Computed values

We ran RPBE//rev-vdW-DF2 on the reaction H2* → 2 H* on Al-terminated Al3Ta(110) precovered with 21.5 H per nm² (1.4 nm² cell) (remark: the layer rearranges into a higher form than its reference, and a lower one may exist; the barrier may be too high, as the path starts above the reactants' lowest state; the layer is metastable; the products may have a lower form, or attract) and found that its reverse activation barrier from the separately adsorbed products is 0.70 eV. We ran r²SCAN on HSE06 geometries on the calcium–tungsten complex (Ca_Hf–W_Hf) in baddeleyite-type hafnium oxide (charge -1, spin 1/2, about C1 symmetry, nucleus: O with 1 W at 1.90 Å, 1 Hf at 2.07 Å and 1 Ca at 2.38 Å, 1.9 Å from the atom with the most spin) and found that its net spin on the atom (in its Voronoi cell) is 0.057 electrons. We ran PBEsol on the band of the C-O stretch of CO bonded to W (the lower in wavenumber of 2 such; 2 modes per cell) at the reacting site before the step W(CO)5* → W(CO)4* + CO* (earlier: W(CO)6 dissociates at its bond to CO) on clean Ru(0001) surface (supercell cross-section 1.0 nm²) (remark: such values missed their lab check in r2SCAN+rVV10) and found that its harmonic wavenumber (intensity-weighted mean) is 2019 cm-1. We ran r²SCAN+rVV10 on the removal of one surface atom as NF3(g) on (100) face of cubic TaN carrying 15.6 adsorbed fluorine atoms per nm², with no adsorbates beforehand (0.77 nm^2 surface supercell) (remark: not checked against measurements; a rebuilt layer, which a real surface needn't reach; an upper bound; its electronic state is in doubt; r2SCAN+rVV10's magnetism here may be an artefact; the slab may be too thin; the starting surface has a lower form) and found that its removal energy (at the easiest site found, with any ligands taken from the surface) is 16.44 eV. When a shorted capacitor of wurtzite Al0.86B0.14N (0001) between Cu(111) electrodes (8 cation planes thick, ordered alloy with zigzag chains of the rarer cation, fcc Cu strained to fit the film, abrupt single-domain model) is calculated with LDA on r²SCAN+rVV10 geometries (remark: not checked against measurements; the electrode is strained by up to 6.1%), the out-of-plane electric field in the film (negative if it opposes the polarization) is -3.5 MV/cm. We ran r²SCAN on one sulfur atom introduced into the amorphous Ti42Si8N50 structure (energetically most favourable site in one cell, with titanium neighbours 2.37, 2.48, 2.53 and 2.57 Å away, ZPVE omitted) (remark: not checked against measurements; a site's energy may be too low, if the glass itself settled; a most stable site has a host atom moved to another place, and a lower one may have been missed; a learned potential made the glass) and found that its solution energy at the most stable site (per atom, from triplet S2 gas) is -3.04 eV. We ran r²SCAN+rVV10 on Ge(110):H (one H per top Ge atom) after 6.6 nm⁻² of the H is displaced by Cl (1.36 nm^2 surface supercell) and found that its number of broken back bonds in the cell is 0. When a C atom (in C8H20N3W; bonded to N and 3 C; one of 2 alike) of the adsorbed product of the step N-W(NtBu)2(NMe2)* + NH3 → N-W(NtBu)2(NH2)* + HNMe2 (earlier: W(NtBu)2(NMe2)2 binds at N-H and loses NMe2 as HNMe2) on NH2/NH-terminated β-Si3N4(0001) with 6.0 NH2 nm⁻² and 6.0 NH nm⁻² (coverage 0.67 × 10¹⁴ cm⁻²) is calculated with r²SCAN ΔSCF on r²SCAN+rVV10 geometries (remark: its lab check passed, but had no case like this; the product may have lower forms), the core-level C 1s binding energy (from the vacuum level of the adsorbate-free surface, calibrated to one measured line) is 290.15 eV. We ran HSE06 on the carbon–hydrogen complex (C_Si–H_i) in 3C-silicon carbide (No. 216) (3C polytype, charge 0, spin 1/2, about C3v symmetry, nucleus: H with 1 C at 1.09 Å, part of the defect, 1.65 Å from the atom with the most spin) and found that its principal ¹H hyperfine value (smallest in size) is 13.6 MHz, its principal ¹H hyperfine value (middle in size) is -43.4 MHz and its principal ¹H hyperfine value (largest in size) is -43.4 MHz. We ran HISS on a sodium dopant on an aluminum site in alpha-alumina (net spin moment: 2 μB for charge 0, 1 μB for charge -1) (remark: the carrier changes its orbital on the way; such barriers missed their lab check, and real ones can be far lower) and found that its Marcus capture barrier (hole capture at charge -1) is 0.00 eV. When initially bare VN(100) after substitution of 6.0 N per nm², each by 3 Cl (0.67 nm^2 surface supercell) is calculated with r²SCAN+rVV10 (remark: a rebuilt layer, which a real surface needn't reach; from a provisional projection; its electronic state is in doubt), the mean Cl-V ICOHP (added Cl bonded to 3 V, with at least one of those over 0.6 Å above it) is -2.22 eV and the mean Cl-V bond order ICOBI (added Cl bonded to 3 V, with at least one of those over 0.6 Å above it) is 0.34. When wurtzite GaN with Li on 4.17% of the cation sites and Hf on 8.33% of the cation sites (stress-free, one quasi-random Ga42Hf4Li2N48 cell, uniform polarization reversal through the layered hexagonal structure) is calculated with r²SCAN (remark: the same calculation in r2SCAN+rVV10 missed its lab check; real films switch at far lower fields), the intrinsic coercive field from the path's steepest slope (forward) is 32.0 MV/cm and the intrinsic coercive field from the path's steepest slope (backward) is 30.7 MV/cm. We ran r²SCAN on Hf on Ti's site in Ti5Si3 (P63/mcm) (the lowest of the inequivalent sites) and found that its magnetic moment of Hf is 0 μB, its relaxation volume is 4.4 Å³, its shortest Hf-Si distance is 2.62 Å and its shortest Hf-Ti distance is 3.16 Å. When solid Co(phen)(acac)2 (molecular crystal, space group Pbcn, 4 formula units per primitive cell) is calculated with rev-vdW-DF2 (remark: this method missed its lab check on differences between like compounds; this functional's sublimation energies depend on the pseudopotentials), the static sublimation energy (no vibrations) is 173.5 kJ/mol, the sublimation enthalpy at 298 K (estimated as the static energy minus 2RT) is 168.6 kJ/mol, the energy to separate the crystal into unrelaxed molecules is 197.4 kJ/mol and the energy change of a free molecule on relaxing from its shape in the crystal is -23.9 kJ/mol. When a short-circuited metal-ferroelectric-metal capacitor with (001)-oriented Pca21 ZrO2 and RuAl(110) electrodes (8 cation planes thick, CsCl-type RuAl strained to fit the film, abrupt single-domain model, polarization counted from cubic fluorite, polarized from bottom to top, with one O moved from the film's outermost layer into the electrode at the bottom interface, one per 80 Å², neutral cell, planes counted from the interface that the polarization points away from) is calculated with r²SCAN+rVV10 (remark: not checked against measurements), the mean cation Bader charge in cation plane 7 is 2.68 e and the mean cation Bader charge in cation plane 8 is 2.35 e. We ran r²SCAN on an O atom (of a hydroxyl; neighbours Ga at 1.98 Å (which has 4 O), Zn at 2.05 Å (4 O), In at 2.23 Å (6 O); H at 1.023 Å; 1.02 Å from the defect) at interstitial H (charge +1; as a hydroxyl; nearest metals Zn at 2.4 Å, Ga at 2.5 Å, In at 2.6 Å, In at 2.8 Å and In at 2.9 Å) in amorphous In-Ga-Zn-O (In:Ga:Zn = 4:1:1) (remark: not checked against measurements; a learned potential made the glass; without the cell's charged background, about 0.2 eV higher per unit of positive charge; with the core hole its sign may differ) and found that its initial-state O 1s binding-energy shift (relative to its element's mean in the defect-free film) is 1.55 eV and its initial-state O 1s binding-energy shift (relative to the same atom without the defect) is 1.21 eV. We ran LAK on r²SCAN geometries on an O atom (bonded to 1 Ga and 3 Zn at 1.87 to 2.19 Å) in amorphous In-Ga-Zn-O (In:Ga:Zn = 1:3:2) (defect-free quenched configuration #8) (remark: such values missed their lab check; a learned potential made the glass) and found that its quadrupole coupling C_Q of ¹⁷O is -3.03 MHz. We ran r²SCAN+rVV10 on the reaction O-H* + Nb(NtBu)(NEt2)3 → O-Nb(NtBu)(NEt2)2* + HNEt2 (first ligand exchange) on hydroxylated α-cristobalite SiO2(101) (single silanols, 4.9 OH/nm²) (slab area 1.63 nm² per cell) and found that its length of the new Nb-O bond in the product is 1.98 Å. We ran r²SCAN on InGaZnO4 (space group R3m) with 6.25% Tl substitution on the Zn sublattice (7.7×10²⁰ cm⁻³) (crystal with layered Ga/Zn ordering, ordered array of neutral dopants, undoped r2SCAN cell) (remark: not checked against measurements) and found that its mean linear lattice strain if the cell were freed is 0.339 %, its lattice strain along c if the cell were freed is 0.621 %, its lattice strain perpendicular to c if the cell were freed is 0.198 %, its linear lattice strain per dopant density is 4.42 Å³ and its calculated change in the band gap from the dopants' lattice strain alone is -0.046 eV. We ran optB88-vdW//rev-vdW-DF2 on cleavage of SiCl4* into SiCl3* + Cl* on a NbSi2(10-12) slab terminated by Si and pre-covered by 3.9 CH3O per nm² (cell cross-section 1.53 nm^2) (remark: the same calculation in rev-vdW-DF2 missed its lab check on clean surfaces' barriers) and found that its activation barrier from the adsorbed reactant is 0.41 eV, its energy of the transition state relative to the gas-phase reactant is -0.14 eV and its energy of the transition state less that on the clean surface, both relative to the gas is -0.12 eV. When Rh(hfac)(CO)2 on the Rh(100) surface (hfac: hexafluoroacetylacetonate) is calculated with rev-vdW-DF2 (remark: this method missed its lab check on binding energies), the harmonic free energy of adsorption at 10 Pa (200 °C) is -2.78 eV, the harmonic free energy of adsorption at 10 Pa (300 °C) is -2.46 eV and the harmonic free energy of adsorption at 10 Pa (400 °C) is -2.14 eV. When interstitial H in amorphous In-W-Zn oxide (In:W:Zn = 3:1:2) (mean over sites) is calculated with HSE06 (remark: a learned potential made the glass; not checked against measurements; leaves out levels buried in the valence band, so may be too shallow), the filled Kohn-Sham defect level relative to the conduction band minimum (charge -1, as a hydroxyl beside two trapped electrons) is -1.51 eV. When a Ga atom (bonded to 4 O; 3.33 Å from the defect) at interstitial H (charge -1; as H on metal; nearest metals Zn at 1.6 Å, Zn at 1.7 Å, Zn at 2.8 Å, Zn at 2.8 Å and Ga at 2.9 Å) in amorphous In-Ga-Zn-O (In:Ga:Zn = 1:3:6) is calculated with LAK on r²SCAN geometries (remark: such values missed their lab check; a learned potential made the glass; usually not the lowest form at this charge; includes a lasting rearrangement of the glass), the quadrupole coupling C_Q of ⁷¹Ga is 18.6 MHz. When Al,Nb:HfO2, orthorhombic Pbcn, 6.25% Al + 6.25% Nb on cation sites (-2% biaxial strain relative to the polar phase's (001) plane, lowest-energy orientation for this phase, one Hf28Al2Nb2O64 SQS cell) is calculated with r²SCAN (remark: not checked against measurements), the energy relative to the polar Pca21 film is -44.3 meV per formula unit. When the silicon–vacancy complex (Si_Y–V_O) in cubic yttrium oxide (No. 206) (charge -3, on the Y site with 6 O at 2.25 to 2.33 Å, atom: O with 1 Si at 1.77 Å and 3 Y at 2.23 to 2.35 Å, 1.8 Å from the defect) is calculated with r²SCAN, the Bader charge of O (ground state) is -1.58 e and the change in the Bader charge of O (from the perfect crystal) is -0.11 e. When the recoil ejection of O from the surface of bare amorphous InGaZnO4 (0 K, 1.16 nm² cell, one trajectory: O kicked outward along the normal with 8.014 eV, 1 O-Zn and 2 O-Ga bonds to the surface, 0.90 Å below the topmost atom) is calculated with r²SCAN molecular dynamics (remark: a learned potential made the glass), the magnetic moment within the O's atomic spheres (at 5.57 fs) is 0.00 μB, the magnetic moment within the O's atomic spheres (at 11.88 fs) is 0.00 μB, the magnetic moment within the O's atomic spheres (at 18.79 fs) is 0.00 μB, the magnetic moment within the O's atomic spheres (at 31.23 fs) is 1.28 μB, the magnetic moment within the O's atomic spheres (at 47.81 fs) is 1.44 μB and the magnetic moment within the O's atomic spheres (at 68.81 fs) is 1.53 μB. When a surface O atom (bonded to H and 2 Ti; 1.2 Å below the adsorbate-free surface's top heavy atom) beside reacted NF3 (split into NO (with O from the slab, with no bond to the surface) and 3 × F (on Ti)) on hydroxylated anatase TiO2(001), with 4.7 terminal OH per nm² (coverage 0.78 per nm²) is calculated with HSE06 ΔSCF on r²SCAN+rVV10 geometries (remark: its lab check passed, but had no case like this; the real surface's full reconstruction is left out; other products may be lower), the core-level O 1s binding energy (from the vacuum level of the adsorbate-free surface, calibrated to one measured line) is 537.26 eV and the core-level O 1s binding-energy shift (relative to the substrate's own line) is 1.51 eV. We ran RPBE//r²SCAN+rVV10 on the reaction OH* + H* → O* + H2(g) (elimination from an adsorbed fragment; the group's H leaves with the other site's H, and its O atom bonds to that site) at two bonded surface atoms (Al-OH and N-H) on AlN(10-10) slab, otherwise clean (slab area 1.23 nm² per cell) (remark: not checked against measurements; its electronic state is in doubt) and found that its activation barrier is 4.66 eV and its reverse barrier (largest rise from a minimum to a saddle) is 0.56 eV. We ran optB88-vdW//rev-vdW-DF2 on the dissociation of adsorbed CH3CH2I into adsorbed CH3CHI and H on Ir(111) with 1.9 preadsorbed Cp ligands per nm² (cell cross-section 1.61 nm^2) (remark: the same calculation in rev-vdW-DF2 missed its lab check on clean surfaces' barriers; the layer has a lower arrangement that the search missed; any barrier to entering the layer is left out; further bonds break past the saddle) and found that its energy of the transition state relative to the gas-phase reactant is 0.12 eV. We ran DD-PBE0 on r²SCAN geometries on tin interstitial in hydrogenated SiCN glass, 21 at.% hydrogen (q = +2, EF = Eg/2 above the VBM, average of the lowest-energy sites of all cells) (remark: not checked against measurements; the glass is a bond-switching model; the guest binds to a flaw of the glass in some cells; the glass settled further in some cells) and found that its solution energy (against a free Sn atom) is -1.24 eV. We ran HSE06+rVV10 on r²SCAN+rVV10 geometries on one Re atom on free-standing monolayer 1H-MoS2 with Re in place of one Mo (remark: not checked against measurements; assumes that the spin changes freely) and found that its barrier to pass through the sheet from where it lands is 2.58 eV. We ran optB88-vdW//rev-vdW-DF2 on the reaction Si3H8* → SiH3SiH2SiH2* + H* on Si-terminated NiSi2(111) precovered with 15.6 Ni per nm² (1.15 nm² cell) (remark: the same calculation in rev-vdW-DF2 missed its lab check on clean surfaces' barriers) and found that its energy of the transition state relative to the gas-phase reactant is -2.61 eV.